With PBEsol on HSE06 geometries, we obtain for substitutional fluorine on the oxygen site in zircon (ZrSiO4) (charge 0, spin 1/2, about Cs symmetry) (remark: this charge is never the stable one) a net spin magnetization summed over all F sites of 0.05 electrons, a net spin magnetization summed over all O sites of 0.19 electrons, a net spin magnetization summed over all Si sites of 0.02 electrons and a net spin magnetization summed over all Zr sites of 0.74 electrons. With HSE, we obtain for substitutional manganese on the gallium site next to substitutional fluorine on the nitrogen site in alpha-GaN (charge -1, spin 5/2, about C1 symmetry) a net spin magnetization summed over all F sites of 0.06 electrons, a net spin magnetization summed over all Ga sites of 0.12 electrons, a net spin magnetization summed over all Mn sites of 4.57 electrons and a net spin magnetization summed over all N sites of 0.25 electrons.